With PBEsol, we obtain for Mg2EuAs2 [P-3m1] (-0.5% biaxial strain in the (0001) plane) (remark: without LO-TO splitting) a maximum zone-center phonon frequency (no LO-TO splitting) of 277 cm^-1.